Simulation summary

1. GaAlBAs3 (Cm): MS0 calculated minimum direct band gap 1.502 eV
2. PtZr3S6Se2 (R-3m): r2SCANh calculated minimum direct band gap 1.196 eV
3. stannite Cu2CdSnSe4 (I-42m), +2.25% shear strain between [100] and [001]: hybrid DFT (HSE06) calculated minimum direct band gap 0.599 eV; vs measured: unstrained Cu2CdSnSe4 (tetragonal, I-42m): band gap = 0.96 eV
4. RnF3 (P21/c), lattice fixed to that of XeF3: HSE06+D3 calculated minimum direct band gap 4.563 eV